First-principles data

r2SCAN+rVV10, without spin-orbit coupling, averaged at 300 K, over all directions predicts that KY2AgS4 (space group Cmcm) has a ⟨m_h*⟩ of 0.85 m₀.